Simulation summary

Compound	Symmetry	System	Theory	Remark	Vertical emission energy for radiative electron capture at charge state 0 [eV]	E_abs for electron photoemission to the conduction band from q = -1 (vertical) [eV]	Classical (Franck-Condon) emission energy for radiative hole capture at charge -1 [eV]	Vertical photoionisation energy for hole release from charge state 0 [eV]
BN	F-43m	Ni on B's site, net spin 3 μB at charge 0 and 2 μB at charge -1	r2SCAN meta-GGA	such energies were too low in their lab check	2.13	3.00	2.00	2.86